Calculated properties

PBE run on R-phase bismuth iron oxide, -1.5% isotropic strain within the (0001) plane finished: strain normal to the (0001) plane = 1.175 %
PBEsol run on ScZnAlO4 (R3m), -1% biaxial strain in the (0001) plane finished: strain normal to the (0001) plane = 0.858 %
r2SCAN run on Ca7La (P-6m2), -1% isotropic strain within the (0001) plane finished: strain normal to the (0001) plane = 0.254 %
PBEsol run on hexagonal trisodium antimonide (P63/mmc), -0.75% isotropic strain within the (0001) plane finished: strain normal to the (0001) plane = 0.151 %
r2SCAN run on Si3As3N (P63/m), +3% isotropic strain within the (0001) plane finished: strain normal to the (0001) plane = -2.148 %
PBE+D3(BJ) run on AlGa3B4N4P4 (P-6m2), +2% biaxial strain in the (0001) plane finished: strain normal to the (0001) plane = -0.083 %
PBE run on hexagonal zinc monosulfide, +1.2% isotropic strain within the (0001) plane finished: strain normal to the (0001) plane = -0.693 %
PBE run on CdZnSSe (P3m1), +0.5% biaxial strain in the (0001) plane finished: strain normal to the (0001) plane = -0.350 %
r2SCAN+D3(BJ) run on TiMo3S8 (P-6m2), -3% isotropic strain within the (0001) plane finished: strain normal to the (0001) plane = 1.155 %
PBE+D3(BJ) run on BiSbSeTe2 (R3m), -0.75% biaxial strain in the (0001) plane finished: strain normal to the (0001) plane = 0.856 %
PBEsol run on Al4HfZrC5 (R3m), +1.2% isotropic strain within the (0001) plane finished: strain normal to the (0001) plane = -0.528 %
PBEsol run on Zr3CN2 (P-3m1), -2% isotropic strain within the (0001) plane finished: strain normal to the (0001) plane = 1.486 %